MS-PBEl run on orthorhombic Ir5Cr [Cmmm, orthorhombic], collinear up-up-down state (remark: doubtful) finished: total energy with respect to the solution started from parallel spins = 79.31 meV per Cr atom
r2SCAN run on tetragonal Al6CrHf [P4/mmm, tetragonal], spin spiral with a rotation angle of 120° (remark: doubtful) finished: total energy with respect to the solution started from parallel spins = 160.2 meV per Cr atom
HSE06 run on 2H delafossite CrCuO2, spin spiral with a rotation angle of 90° (remark: doubtful: the k-mesh, or the interpolation on it, may be too coarse) finished: total energy with respect to the solution started from parallel spins = -0.066 meV per Cr atom
r2SCAN run on CrRh2Se4 [C2/m], spins up-up-down (remark: doubtful) finished: total energy with respect to the solution started from parallel spins = -19.48 meV per Cr atom